formula & symmetry & system & method & isotropic ¹³C hyperfine coupling constant [MHz] & b(¹³C) (where A∥ = a + 2b) [MHz] & Voronoi spin population of the atom [electrons] & local s-channel spin population (PAW-sphere projection) [electrons] & spin-up minus spin-down p occupation in the atom's PAW sphere [electrons] \\
\hline
cubic C & Fd$\bar{3}$m, #227 & pair made of a substitutional sulfur atom and a hydrogen interstitial defect ($\mathrm{S_{C}}$–$\mathrm{H_{i}}$), charge 0, spin 1/2, about Cs symmetry, nucleus: C with 3 C at 1.51 to 1.54 Å and 1 S at 1.78 Å, 1.78 Å from the atom with the most spin & HSE06 & 147 & 9.81 & 0.089 & 0.020 & 0.053 \\